Calculated properties

DFT (PBEsol) predicts that orthorhombic Co3Pd4Ni in Pmm2, no. 25 ([010] axis strained uniaxially by +0.5%) has a maximum distance from Pd to its first-shell neighbors of 2.686 angstrom and a strain averaged over the two transverse directions of -0.147 %.
DFT (PBEsol) predicts that HfPdNi2Si4 in Pm (+2.4% uniaxial strain along [001]) has a maximum distance from Pd to its first-shell neighbors of 3.182 angstrom and a strain averaged over the two transverse directions of -1.130 %.